r2SCAN meta-GGA gives monoclinic aluminum indium gallium arsenide Al5In3Ga2As10 (space group Pm, no. 6) a density of 4.656 g cm⁻³, a ⟨dNN⟩ of 2.476 Å, a unit-cell parameter a of 7.098 Å, a lattice parameter b of 4.108 Å, a c-axis lattice parameter of 16.90 Å and a β angle of the conventional unit cell of 98.02 deg.